{"formula": "Nb2Cr2CN", "sg": "P4mm", "case": "F substituting for N, 1 in 4", "xc": "DFT-PBEsol", "N(E) within ~0.4 eV of E_F [states/eV per atom]": 0.504}
{"formula": "AgCu₂Al₃O₆", "sg": "No. 12", "xc": "DFT-PBEsol", "minimum interatomic distance [Å]": 1.863}
{"formula": "ordered HfS₁.₅Se₀.₅", "sg": "No. 8", "case": "atomically thin sheet, 2 monolayers", "xc": "rVV10", "ionization energy [eV]": 6.13}
{"formula": "ordered Ge₀.₅Si₀.₅O₂", "sg": "No. 4", "case": "(001) facet, 7.1 Å thick film", "xc": "HSE06@PBE", "calculated minimum vertical band gap [eV]": 4.593}
{"formula": "zinc-blende HgSe", "sg": "F-43m", "case": "(110) surface, 4.3 Å film", "xc": "PET-OMAD-S+D3(BJ) (machine-learned potential)", "surface energy σ [J m⁻²]": 0.36}
{"formula": "Sn₂Ge₃SeTe₄", "sg": "No. 8", "case": "(010) facet, 6.3 Å thick film", "xc": "PET-OMAD-S (machine-learned potential)", "surface energy σ [J m⁻²]": 0.47}
{"formula": "ScGaO₃", "sg": "No. 62", "case": "(100) facet, 10.8 Å thick film", "xc": "DFT-PBE", "surface energy σ [J m⁻²]": 1.30}
{"formula": "Fe₅PtNi₄", "sg": "No. 10", "xc": "EAM (force field)", "bulk modulus B_0 [GPa]": 149}